DFT results

Crystal  Case  Method  Remark  Isotropic W-183 hyperfine coupling of the atom with the most spin (charge state -2) [MHz]
a Se vacancy with added Cl near the interface of amorphous HfO2 on monolayer WSe2  1.6 Å into the monolayer WSe2 from interface 1  HSE06+D3(BJ)  one site in one model; its depth differs with its charge; this method missed its lab check  -12.7